When a (100)-oriented surface of tetragonal LaSi$_{2}$TaO$_{8}$ in No. 119 (3.4 Å thick film) is calculated with PBE, the EA is 5.00 eV.
When a (010)-cut slab of MgZn$_{2}$S$_{3}$ (film thickness ~12 Å, {110}-oriented with respect to the parent cubic axes) is calculated with PBE0@PBE, the calculated lowest direct bandgap is 4.616 eV.
We ran SevenNet-0 (machine-learned potential) on the neutral Ga vacancy (V$_{Ga}$) in tetragonal Ga$_{2}$Te$_{5}$ in No. 87 (supercell of 28 atoms, under tellurium-rich conditions) and found that its formation energy E$_{f}$ is 0.55 eV.
When a two-dimensional structure of rhombohedral GeCr$_{2}$SiTe$_{6}$ in No. 146 (thickness 1 layer) is calculated with LDA, the formation enthalpy is 0.02 eV per atom.
We ran PBEsol on a (110)-cut slab of LaCd (approximately 11 Å thick, with Mg on the outermost Cd sites) and found that its calculated VBM–CBM gap is 0.00 eV.
When a two-dimensional (2D) nanosheet of rhombohedral GeBiSbTe4 in No. 160 (2-layer slab) is calculated with HSE06, the calculated VBM–CBM gap is 0.00 eV. When bulk GeBiSbTe4 (trigonal, R-3m) is measured, the band gap is 0.2 eV.
When a substitutional Pb impurity at the In site (Pb$_{In}$) in trigonal InGa$_{3}$Se$_{3}$S in No. 156 (+2% biaxial strain in the (0001) plane (indexed on the ordered cell), 1 in 4) is calculated with PBE+D3(BJ), the a-axis lattice constant is 3.863 Å, the cell parameter along the c axis is 15.88 Å, the average distance from the impurity site to the 4 nearest atoms is 2.780 Å and the relative change in mean atomic volume is 0.773 %.
We ran r2SCAN on rhombohedral Cs$_{2}$NaCoF$_{6}$ in No. 166 and found that its maximum local spin moment is 3.118 μB.